Simulation summary

We ran r²SCAN ΔSCF on an O atom (bonded to 3 Al at 1.71 to 1.91 Å; 2.6 Å from the defect's centre; 5.3 Å into the amorphous Al2O3 from the electrode's outer plane) at an O vacancy (3.8 Å into the amorphous Al2O3 from the electrode's outer plane) in a stack of amorphous Al₂O₃ film with W(110) top and bottom electrodes and 6.2 × 10¹⁴ cm⁻² of extra oxygen (remark: atoms' shifts narrowly missed their lab check; one small model of the interface; the stack has a lower, rebuilt form; includes a wider rearrangement of the stack; a lower structure may be missing; the shift's zero is unsure by a few tenths of an eV) and found that its core-level O 1s binding-energy shift (relative to the mean line 3 to 5.5 Å from the metal in the amorphous Al2O3 without the defect) is 0.52 eV.
We ran PBEsol ΔSCF on r²SCAN+rVV10 geometries on a W atom (in Cl3W; bonded to 3 Cl, and to 3 Pt of the surface) of the adsorbed product of the step WCl4* → WCl3* + Cl* (earlier: WCl5 dissociates at its bond to Cl) on uncovered (111) face of platinum (surface coverage 0.94 nm⁻²) (remark: not checked against measurements; the program warned about the relaxation's electronic state; the product may have lower forms; less sure for a transition metal in a compound) and found that its core-level W 4f7/2 binding-energy shift (relative to W bonded to 6 F in gaseous WF6, after adding the adsorbate-free surface's work function) is -6.37 eV.
We ran r²SCAN+rVV10 on one Ga atom on suspended single-layer 1H-WS₂ with one O substituting for S on the upper side (adsorption site on approach from below) (remark: this method missed its lab check) and found that its height above the sheet's mid-plane is -3.47 Å.
We ran ωB97M-V/SMD//B3LYP-D4 with 12 explicit outer waters on the acid dissociation [Cr(C₂O₄)(H₂O)₄]⁺ ⇌ [Cr(C₂O₄)(OH)(H₂O)₃] + H⁺ in water (ligand, in any protonation state: oxalate) (remark: this method missed its lab check; the method's mean absolute error on like measurements is 1.6 log units) and found that its pKa at 25 °C is 4.1 and its standard Gibbs energy of reaction at 25 °C is 23.3 kJ/mol.
We ran r²SCAN+rVV10 on the ligand transfer O* + SiF4 → O-SiF3* + F*, which hands F to a top Y atom (originally bonded to 5 O) on bare bixbyite Y2O3(111) (1.94 nm² cell) (remark: the ligand ends on another atom) and found that its zero-point correction to the reaction energy (from the separated reactants to the product) is 0.01 eV.
When fluorine-doped rutile GeO₂ (P42/mnm), 1.04% O-site substitution, 7.5×10²⁰ cm⁻³ (regularly spaced neutral dopants, constrained to the pristine r2SCAN cell, no SO coupling) is calculated with LAK on r²SCAN geometries (remark: not checked against measurements), the shift of the valence band edge on doping (aligned at the host's cores) is -0.026 eV, the spectral weight kept by the valence band edge is 98 %, the share of the valence band edge on F is 0.1 %, the shift of the conduction band edge on doping (aligned at the host's cores) is -0.070 eV, the spectral weight kept by the conduction band edge is 99 % and the share of the conduction band edge on F is 0.3 %.
When the reaction MoCl₄* → MoCl₃* + Cl* on Si-terminated tetragonal MoSi₂(112) precovered with 6.5 CH₃ per nm² (1.24 nm² of surface per periodic cell) is calculated with RPBE//rev-vdW-DF2 (remark: the layer has a lower arrangement that the search missed; the surface itself rearranges; the layer rearranges into a higher form than its reference, and a lower one may exist; may include a further rebuilding of the surface), the energy of the transition state relative to the gas-phase reactant is 2.46 eV and the energy of the transition state less that on the clean surface, both relative to the gas is 3.68 eV.
When OH on clean β-Si₃N₄(101̄0) (coverage 0.76 × 10¹⁴ cm⁻², molecular state) is calculated with ωB97M-V//r²SCAN+rVV10 (remark: not checked against measurements), the adsorption energy (negative if bound) is -5.01 eV.